| compound | symmetry | system | theory | result |
|---|---|---|---|---|
| tetragonal iron cobalt nickel nitride FeCo₂NiN | No. 123 | on the lattice of FeCo2PdN | PBEsol+SOC | near-Fermi-level density of states (DOS, window half-width ≈ 0.2 eV) 1.057 states/eV per atom; largest on-site spin moment 2.620 μB; maximum absolute m_orb over all atomic sites 0.068 μB |
| hexagonal MnNi₅ intermetallic | No. 187 | - | AM05+SOC | near-Fermi-level density of states (DOS, window half-width ≈ 0.2 eV) 1.970 states/eV per atom; largest on-site spin moment 1.226 μB; maximum absolute m_orb over all atomic sites 0.056 μB |
| tetragonal Ta₂PdAu₃ intermetallic | No. 99 | - | DFT-r2SCAN | near-Fermi-level density of states (DOS, window half-width ≈ 0.2 eV) 0.578 states/eV per atom |
| cubic Nb₆NiPt intermetallic | No. 200 | - | MS1 | near-Fermi-level density of states (DOS, window half-width ≈ 0.2 eV) 1.085 states/eV per atom |
| cubic PtAu₃ intermetallic | No. 221 | on the lattice of PtPd3 | DFT (LDA) | near-Fermi-level density of states (DOS, window half-width ≈ 0.2 eV) 0.434 states/eV per atom; mean carrier speed at the Fermi energy 7.585 10⁵ m/s |
| γ′-Co₃Ta | - | - | DFT (LDA) | near-Fermi-level density of states (DOS, window half-width ≈ 0.2 eV) 0.988 states/eV per atom; mean carrier speed at the Fermi energy 2.593 10⁵ m/s |
| tetragonal LaCoGa₅ intermetallic | No. 123 | - | vdW-DF2 | near-Fermi-level density of states (DOS, window half-width ≈ 0.2 eV) 0.493 states/eV per atom |
| rhombohedral strontium tantalum nitride SrTaN₂ | No. 166 | on the lattice of CaTaN2 | AM05 | near-Fermi-level density of states (DOS, window half-width ≈ 0.2 eV) 0.322 states/eV per atom; mean carrier speed at the Fermi energy 6.047 10⁵ m/s |
| cubic nickel germanide Ni₇Ge | No. 225 | +3.6% biaxial strain in the (001) plane, other dimensions held | MS1 | near-Fermi-level density of states (DOS, window half-width ≈ 0.2 eV) 0.856 states/eV per atom; DOS spin polarization near EF -61.08 %; largest on-site spin moment 0.978 μB |
| tetragonal BaMg₂Cu₂ intermetallic | No. 139 | - | DFT (LDA) | near-Fermi-level density of states (DOS, window half-width ≈ 0.2 eV) 0.570 states/eV per atom |
| tetragonal Mo₂RuNi intermetallic | No. 139 | - | DFT-PBEsol | near-Fermi-level density of states (DOS, window half-width ≈ 0.2 eV) 0.533 states/eV per atom; mean carrier speed at the Fermi energy 6.285 10⁵ m/s; Hill shear modulus 131.9 GPa; VRH Young's modulus 343.0 GPa; Drude plasma energy ħω_p averaged over directions 6.766 eV; ħω_p,ab 7.114 eV |
| tetragonal Ti₄RhPd intermetallic | No. 123 | -3% biaxial strain in the (001) plane, other dimensions held | OFR2 | near-Fermi-level density of states (DOS, window half-width ≈ 0.2 eV) 0.583 states/eV per atom; E(ε) − E(0) 36.20 meV atom⁻¹; average in-plane stress (tensile positive) -12.74 GPa |
| tetragonal Ta₂CrFe intermetallic | No. 123 | - | DFT-r2SCAN | near-Fermi-level density of states (DOS, window half-width ≈ 0.2 eV) 0.619 states/eV per atom; mean carrier speed at the Fermi energy 3.906 10⁵ m/s; DOS spin polarization near EF 1.52 %; largest on-site spin moment 1.445 μB |
| AuCd-type IrMo | - | +2% biaxial strain in the (001) plane, other dimensions held | DFT-HSE06 | near-Fermi-level density of states (DOS, window half-width ≈ 0.2 eV) 0.535 states/eV per atom; mean carrier speed at the Fermi energy 6.547 10⁵ m/s; E(ε) − E(0) 29.70 meV atom⁻¹; average in-plane stress (tensile positive) 15.63 GPa |
| hexagonal LaNiZn₄ intermetallic | No. 187 | - | DFT-HSE06 | near-Fermi-level density of states (DOS, window half-width ≈ 0.2 eV) 0.466 states/eV per atom |
| HfB | Cmcm | - | DFT (LDA) | near-Fermi-level density of states (DOS, window half-width ≈ 0.2 eV) 0.601 states/eV per atom; mean carrier speed at the Fermi energy 3.910 10⁵ m/s |